Computed values

1. Ga2AlPAs2 [I-4m2]: BEEF-vdW hole effective mass (harmonic mean over directions) 0.159 m0, modulus of rigidity (Hill average) 42.26 GPa, Young's modulus E in the Hill approximation 104.6 GPa, elastic stiffness constant C<sub>11</sub> 132.2 GPa, elastic stiffness constant C<sub>12</sub> 20.90 GPa
2. BaAu3Ga2 [P6/mmm]: DFT (LDA) mean atomic volume 20.5 Å3/atom
3. NbSn<sub>3</sub>S<sub>8</sub> [P-3m1], under 2 GPa pressure: mBEEF density of electronic states g(E) within roughly 0.4 eV on either side of the Fermi level 0.289 states/eV per atom
4. SrGeN<sub>2</sub> [I-42d]: DFT (LDA) mean atomic volume 13.7 Å3/atom
5. SrAg<sub>2</sub>Zn<sub>2</sub> [I4/mmm]: SevenNet-l3i5 (machine-learned potential) (remark: doubtful: it relaxed to a cell whose proportions differ from the given one's by over 8%) formation energy per atom -0.25 eV per atom
6. FeO<sub>2</sub> [P4<sub>2</sub>nm], +1.6% [100] uniaxial strain: DFT-r2SCAN ω<sub>max</sub>(Γ) of the simulation cell 770.8 cm-1, largest on-site spin moment 1.725 Bohr magnetons, strain energy per atom 1.136 meV atom⁻¹, σ (uniaxial, tension positive) 2.637 GPa
7. CrCo<sub>3</sub> [Pm-3m]: PET-OMat-S (machine-learned potential) (remark: without LO-TO splitting) maximum zone-center phonon frequency (no LO-TO splitting) 243 cm-1
8. TaRh<sub>2</sub>Ga [I4/mmm]: HISS (remark: without LO-TO splitting) maximum zone-center phonon frequency (no LO-TO splitting) 244 cm-1